Calculated properties

HSEsol predicts that a 2D sheet of HfNI (-2% equibiaxial in-plane strain) has an electron affinity of 3.67 eV.
HSE06@PBE gives a sheet of WMoO6 (remark: doubtful) an electron affinity of 6.30 eV.
r2SCAN meta-GGA predicts that a 2D sheet of SnSe2 (uniaxial ΔL/L0 = +1.2% along the in-plane direction orthogonal to a shortest lattice vector) has an electron affinity of 5.37 eV.
HSE06 hybrid DFT gives a 2D sheet of MoSSe (-1% equibiaxial in-plane strain) (remark: doubtful) an electron affinity of 4.21 eV.
PBE0@PBE gives a 2D sheet of WS2 (+4.5% uniaxial strain along the shortest lattice vector) an electron affinity of 3.67 eV.
DFT-LDA predicts that a 2D sheet of ordered GeSe0.5Te0.5 (+0.5% equibiaxial in-plane strain) has an electron affinity of 3.87 eV.
HSE06 hybrid DFT gives a 2D sheet of ordered TlGaS1.5Te0.5 (remark: doubtful) an electron affinity of 4.88 eV.
MS2 gives a sheet of TiSSe (on the lattice of SnSSe) (remark: doubtful) an electron affinity of 5.49 eV.
PBE0@PBE gives a 2D sheet of GaSe (+0.8% equibiaxial in-plane strain) an electron affinity of 3.20 eV.
PBEsol+D3 gives a 2D sheet of ordered SnS1.25Se0.75 (+1.2% equibiaxial in-plane strain) (remark: doubtful) an electron affinity of 5.31 eV.
DFT-LDA gives a 2D sheet of GeS an electron affinity of 4.70 eV.
DFT-LDA gives a 2D sheet of Bi2Te3 an electron affinity of 4.61 eV.
DFT (PBEsol) gives a sheet of Zr2S3Se (-0.8% biaxial strain in its plane) an electron affinity of 5.76 eV.
WC predicts that a 2D sheet of Nb2MoS5Se (remark: doubtful) has an electron affinity of 5.90 eV.
DFT (PBE) predicts that a sheet of Sr5SnO6 (remark: doubtful) has an electron affinity of 0.97 eV.
rSCAN gives a 2D sheet of CoPS4 an electron affinity of 4.94 eV.